When Ni2RuPd (No. 123) is calculated with r²SCAN, the spectral reflectance R(λ) at 450 nm is 74 %, the spectral reflectance R(λ) at 550 nm is 76 %, the spectral reflectance R(λ) at 633 nm is 77 % and the spectral reflectance R(λ) at 650 nm is 78 %.
When YCu2Ge (No. 63) is calculated with r²SCAN, the spectral reflectance R(λ) at 450 nm is 50 %, the spectral reflectance R(λ) at 550 nm is 51 %, the spectral reflectance R(λ) at 633 nm is 51 % and the spectral reflectance R(λ) at 650 nm is 51 %.
We ran r²SCAN on V2CrFe (P4/mmm) and found that its spectral reflectance R(λ) at 450 nm is 56 %, its spectral reflectance R(λ) at 550 nm is 54 %, its spectral reflectance R(λ) at 633 nm is 53 % and its spectral reflectance R(λ) at 650 nm is 53 %.
When PtCuIn4 (No. 123) is calculated with r²SCAN, the spectral reflectance R(λ) at 450 nm is 71 %, the spectral reflectance R(λ) at 550 nm is 60 %, the spectral reflectance R(λ) at 633 nm is 62 % and the spectral reflectance R(λ) at 650 nm is 64 %.
We ran r²SCAN on Sc8PtGa2 (No. 12) and found that its spectral reflectance R(λ) at 450 nm is 44 %, its spectral reflectance R(λ) at 550 nm is 51 %, its spectral reflectance R(λ) at 633 nm is 56 % and its spectral reflectance R(λ) at 650 nm is 57 %.
When Mn2TaAl (No. 123) is calculated with r²SCAN, the spectral reflectance R(λ) at 450 nm is 50 %, the spectral reflectance R(λ) at 550 nm is 47 %, the spectral reflectance R(λ) at 633 nm is 50 % and the spectral reflectance R(λ) at 650 nm is 50 %.
We ran r²SCAN on BiO2 (P42/mnm) and found that its spectral reflectance R(λ) at 450 nm is 21 %, its spectral reflectance R(λ) at 550 nm is 14 %, its spectral reflectance R(λ) at 633 nm is 7 % and its spectral reflectance R(λ) at 650 nm is 6 %.
We ran r²SCAN on Y3Rh9Sn3B2 (P-62m) and found that its spectral reflectance R(λ) at 450 nm is 49 %, its spectral reflectance R(λ) at 550 nm is 50 %, its spectral reflectance R(λ) at 633 nm is 53 % and its spectral reflectance R(λ) at 650 nm is 53 %.